Crystal; Symmetry; Case; Functional; Remark; Result
BaTiOF4; Pbcm; T/K = 300; r²SCAN; -; "κ_L 1.7 W/(m·K); isotopically pure κ_ph 1.8 W/(m·K); lattice thermal conductivity at a grain size of 100 nm 1.6 W/(m·K); lattice contribution to the thermal diffusivity 0.71 mm²/s; constant-volume heat capacity 2.46 MJ/(m³ K); C_v-weighted anharmonic phonon linewidth as % of frequency 4.6"
TiO2-II; Pbcn; at 600 K; r²SCAN; -; "κ_L 4.1 W/(m·K); isotopically pure κ_ph 4.1 W/(m·K); lattice thermal conductivity at a grain size of 100 nm 3.6 W/(m·K); lattice contribution to the thermal diffusivity 1.1 mm²/s; constant-volume heat capacity 3.72 MJ/(m³ K); C_v-weighted anharmonic phonon linewidth as % of frequency 6.5"
YCu2ScTe4; P2/m; T/K = 300; r2SCAN+rVV10; -; "a-axis lattice thermal conductivity 1.4 W/(m·K); κ_lat (b axis) 2.5 W/(m·K); c-axis phonon thermal conductivity k_ph 1.6 W/(m·K)"
KYSiS4; P2_1; T/K = 600; r²SCAN; -; "a-axis lattice thermal conductivity 0.86 W/(m·K); κ_lat (b axis) 0.80 W/(m·K); c-axis phonon thermal conductivity k_ph 0.41 W/(m·K)"
AgCuIn2Te4; I-42m; T/K = 300; r2SCAN+rVV10; -; "κ_L 3.0 W/(m·K); isotopically pure κ_ph 3.0 W/(m·K); lattice thermal conductivity at a grain size of 100 nm 1.6 W/(m·K); lattice contribution to the thermal diffusivity 2.4 mm²/s; constant-volume heat capacity 1.28 MJ/(m³ K); C_v-weighted anharmonic phonon linewidth as % of frequency 2.4"
Ba2BiFeO6; Fm-3m; T/K = 300; r2SCAN+U; -; "κ_L 5.3 W/(m·K); isotopically pure κ_ph 5.3 W/(m·K); lattice thermal conductivity at a grain size of 100 nm 4.0 W/(m·K); lattice contribution to the thermal diffusivity 2.1 mm²/s; constant-volume heat capacity 2.51 MJ/(m³ K); C_v-weighted anharmonic phonon linewidth as % of frequency 3.0"
Co3N; P6322; at 300 K; r²SCAN; "metallic, and in good metals electrons carry most of the heat; the lattice part leaves out scattering by electrons, so may be too high"; "a-axis lattice thermal conductivity 9.1 W/(m·K); κ_lat (b axis) 9.1 W/(m·K); c-axis phonon thermal conductivity k_ph 12 W/(m·K)"
lithium cadmium borate (LiCdBO3); P-1; T/K = 600; r²SCAN; -; "κ_L 2.9 W/(m·K); isotopically pure κ_ph 3.0 W/(m·K); lattice thermal conductivity at a grain size of 100 nm 2.1 W/(m·K); lattice contribution to the thermal diffusivity 0.88 mm²/s; constant-volume heat capacity 3.27 MJ/(m³ K); C_v-weighted anharmonic phonon linewidth as % of frequency 6.0"
kullerudite (nickel diselenide); -; T/K = 300; r²SCAN; -; "a-axis lattice thermal conductivity 9.8 W/(m·K); κ_lat (b axis) 10 W/(m·K); c-axis phonon thermal conductivity k_ph 12 W/(m·K)"
Sr4BiPO; I4mm; T/K = 300; r2SCAN+rVV10; -; "a-axis lattice thermal conductivity 1.7 W/(m·K); κ_lat (b axis) 1.7 W/(m·K); c-axis phonon thermal conductivity k_ph 1.3 W/(m·K)"
Y6NiSi2S14; P3; T/K = 300; r²SCAN; -; "κ_L 1.8 W/(m·K); isotopically pure κ_ph 1.8 W/(m·K); lattice thermal conductivity at a grain size of 100 nm 1.3 W/(m·K); lattice contribution to the thermal diffusivity 0.99 mm²/s; constant-volume heat capacity 1.79 MJ/(m³ K); C_v-weighted anharmonic phonon linewidth as % of frequency 2.0"
LaAcO2Te; I4mm; at 600 K; r²SCAN; -; "κ_L 3.1 W/(m·K); isotopically pure κ_ph 3.1 W/(m·K); lattice thermal conductivity at a grain size of 100 nm 2.5 W/(m·K); lattice contribution to the thermal diffusivity 1.8 mm²/s; constant-volume heat capacity 1.71 MJ/(m³ K); C_v-weighted anharmonic phonon linewidth as % of frequency 3.5"